{"compound": "Ag at the fcc Cu Σ13(431)[-111] STGB", "system": "1.02 at/nm² of solute", "method": "RPBE", "remark": "the same calculation in r2SCAN missed its lab check", "segregation energy at the most stable site, relative to the most stable site in bulk Cu (negative = bound) [eV]": -0.53}